DFT results

According to r2SCAN, neutral antisite nickel on the copper sublattice in Cu₂Ni₇ (space group P3̄1m) (27-atom cell) has a near-Fermi-level density of states (DOS, window half-width ≈ 0.4 eV) of 1.069 states/eV per atom, a spin polarization near the Fermi level of -71.18 %, a total spin moment per cell of 15.17 μ_B and a largest local magnetic moment (spin contribution) of 0.758 μ_B.

At the HSE12 level, a copper-on-cobalt substitution in CCoPtY₂ (space group P4/mmm) (1 in 6) shows a near-Fermi-level density of states (DOS, window half-width ≈ 0.4 eV) of 0.342 states/eV per atom.

According to OFR2, AgSc₆Te₂ (space group P6̄2m) has a near-Fermi-level density of states (DOS, window half-width ≈ 0.4 eV) of 1.058 states/eV per atom.

According to r2SCAN+SOC, the neutral boron vacancy in B₂Ni₅Y (space group Immm) (32-atom cell) has a near-Fermi-level density of states (DOS, window half-width ≈ 0.4 eV) of 0.560 states/eV per atom.

At the optPBE-vdW level, Au substituting for Ni in CoNi (space group P-6m2) (8.33% Au) shows a near-Fermi-level density of states (DOS, window half-width ≈ 0.4 eV) of 1.173 states/eV per atom, a spin polarization near the Fermi level of -69.65 %, a total spin moment per cell of 26.97 μ_B and a largest local magnetic moment (spin contribution) of 1.671 μ_B.

At the HISS level, Pd₃Ti₂ (space group C2/m) shows a near-Fermi-level density of states (DOS, window half-width ≈ 0.4 eV) of 0.481 states/eV per atom.

At the r2SCAN level, a lead-on-aluminum substitution (site 3 of 3) in Al₅NbRu₆ (space group C2/m) (1 in 10) shows a near-Fermi-level density of states (DOS, window half-width ≈ 0.4 eV) of 0.574 states/eV per atom.

According to LDA, a silicon-on-arsenic substitution in As₂La₆P₃Se (space group P1̄) (1 in 6) (remark: doubtful: the average over energy may be far from the value at the Fermi level itself, and can even change the other way) has a near-Fermi-level density of states (DOS, window half-width ≈ 0.4 eV) of 0.215 states/eV per atom.